DFT results

Pt7Ag5 in C2/m, neutral Pt vacancy (next to 6 Ag and 6 Pt), 36-atom cell | DFT-r2SCAN | average displacement of first-nearest-neighbor atoms away from the defect site: -0.035 Å | largest displacement magnitude among host-lattice atoms: 0.079 Å
Mg2Ni9Sc in No. 166 | DFT (LDA) | density of states within about 0.4 eV of the Fermi energy: 1.085 states/eV per atom | spin polarisation near the Fermi level: -3.64 % | largest single-site spin moment (m_max): 0.054 μB
ordered In0.75Al0.25As0.5Sb0.5 in No. 1, neutral Sb vacancy (VSb) (next to 1 Al and 3 In), 32-atom simulation cell, with respect to the elemental phases | mBEEF (remark: doubtful: it includes the strain energy of another functional's geometry) | defect formation energy: 2.55 eV
Na5Cl4Br in C2/m | DFT-HSE06 | lattice parameter a: 13.42 Å | b: 4.046 Å | c lattice constant: 9.918 Å | density: 2.385 g/cc | nearest-neighbor distance averaged over all atoms: 2.816 Å | conventional unit cell angle β: 119.5 degrees
Pt5Cu in C2/m, (110) surface, 10.7 Å film | vdW-DF3-opt1 (remark: doubtful: it includes the strain energy of another functional's geometry) | surface energy: 2.20 J/m²
Ag2Ga6La4PdPt7 in No. 121 | PET-OMat-S (machine-learned potential) | volume per atom: 20.2 Å^3/atom
CoPdP in P4/nmm, (100) surface, 7.1 Å film | TM | E_vac − E_F: 4.81 eV
Sr2Sc2CuAgTe6 in Amm2 | DFT-r2SCAN | electron effective mass: 0.65 m_e
ordered MnCoSi0.5Ge0.5(11-20) in No. 187, 6.0 Å thin film | vdW-DF2 | total magnetic moment per atom: 0.97 μB/atom
Cu5Si(10-10) in No. 189, 11.4 Å thin film | DFT-PBEsol | density of states within about 0.2 eV of the Fermi energy: 0.376 states/eV per atom
OZn(001) in No. 62, 10.4 Å thin film | DFT-HSE06 | E_vac − E_CBM: 3.49 eV [experiment: OZn (wurtzite, P63mc): electron affinity 4.57 eV (298 K)]
Mg2TiIr5B2 in P4/mbm, Ag substituting for Ir (4-fold site), 1 in 20 | PET-MAD-S 1.6 (machine-learned potential) | energy of substitution: 2.29 eV
Pd3Pt2Y(0001) in No. 166, 14.0 Å thin film | r²SCAN+SOC (remark: doubtful: it includes the strain energy of another functional's geometry) | surface energy: 1.51 J/m²
ordered TiIn0.8Al0.2(101) in No. 123, 5.8 Å thin film | r²SCAN+SOC (remark: doubtful: it includes the strain energy of another functional's geometry) | surface energy: 1.77 J/m²
chalcopyrite As2CdSn in No. 122, Te-on-Cd substitution (TeCd), 1 of 8 replaced | DFT-r2SCAN | energy of substitution: 2.24 eV
AgBaSbSr in No. 216, Ge-on-Sb substitution (GeSb), 1 of 8 replaced | DFT-r2SCAN (remark: doubtful) | energy of substitution: 1.51 eV
BeHgS2(010) in No. 31, 15.3 Å thin film | DFT-r2SCAN | E_vac − E_CBM: 4.14 eV
Sb3Sr4 in No. 220, neutral Sb vacancy (VSb), simulation box of 28 atoms | LAK | density of states within about 0.4 eV of the Fermi energy: 0.431 states/eV per atom
Al3Pt4Sc in No. 166 | DFT-PBEsol (remark: without LO-TO splitting) | highest-frequency Γ mode without LO–TO splitting: 390 cm⁻¹
CsI3Mg(10-10) in No. 194, 7.0 Å thin film | DFT-HSE06 | surface energy: 0.06 J/m²
InNbTi2(110) in No. 225, 6.9 Å thin film | DFT-r2SCAN | nearest-neighbor distance averaged over all atoms: 2.800 Å | z_max − z_min of the slab's atomic positions: 4.763 Å | min. internuclear distance: 2.753 Å
Se4V5(110) in No. 87, 6.5 Å thin film | SevenNet-0 (machine-learned potential) | surface energy: 0.22 J/m²
AlLa5Mg4 in No. 123, neutral Mg antisite on the Al site (MgAl), 40-atom simulation cell, with respect to the elemental phases | DFT-r2SCAN | defect formation energy: 0.46 eV
AsCs3 in No. 185, neutral As vacancy (VAs), in the cesium-rich limit, using a cell of 24 atoms | DFT-HSE06 (remark: doubtful: it includes the strain energy of another functional's geometry) | defect formation energy: 1.26 eV
BaPdO3 in C2/m | DFT-HSE06 | lattice parameter a: 10.06 Å | b: 5.706 Å | c lattice constant: 5.297 Å | density: 6.494 g/cc | nearest-neighbor distance averaged over all atoms: 2.138 Å | conventional unit cell angle β: 101.0 degrees
As2O8ScY in No. 119, neutral H at an interstitial site (H_i), 36-atom simulation cell, with respect to the elemental phases | PET-OMat-S (machine-learned potential) | defect formation energy: 0.34 eV
Ag2SiTe4Zn in No. 121, Ga-on-Si substitution (GaSi), 1 of 5 replaced | DFT-PBEsol (remark: doubtful) | energy of substitution: -0.70 eV
Nb2PtSe6 in No. 12 | HSE06+D3(BJ) | calculated E_gap: 0.00 eV
NaSSbSe in No. 10 | PBEsol+D3 (remark: doubtful: it includes the strain energy of another functional's geometry) | mixing energy relative to NaSbSe2 and NaSbS2 in the R-3m structure: 11.40 meV atom⁻¹
orthorhombic Cu2GeSe3 in Imm2, Si substituting for Ge, 1 in 5 | DFT-r2SCAN | density of states within about 0.4 eV of the Fermi energy: 0.175 states/eV per atom
AlCuSSe in No. 40 | DFT-r2SCAN | volume per atom: 20.0 Å^3/atom
Hf5Ru6Sn(001) in No. 71, 13.6 Å thin film | DFT-r2SCAN | E_vac − E_F: 4.45 eV